First-principles data

TiTaMoSi$_{6}$ (P2) by GGA-PBEsol -> electronic density of states near the Fermi level (within about 0.2 eV) 0.337 states/eV per atom
NaY$_{3}$S$_{3}$TeSe (P-6) by SevenNet-0 (machine-learned potential) -> incompressibility 30 GPa
Sn$_{2}$SiGe$_{3}$ (P3m1) by r²SCAN -> cell parameter a 4.185 Å, length of lattice vector c 20.75 Å, density 5.101 g/cm3, average distance from each atom to its closest neighbor 2.540 Å
MoSeS (P-3m1), +3.6% biaxial strain in the (0001) plane, other dimensions held by PBE+D3(BJ) (remark: doubtful) -> average high-frequency dielectric constant 13.98, isotropically averaged refractive index n(λ → ∞) 3.739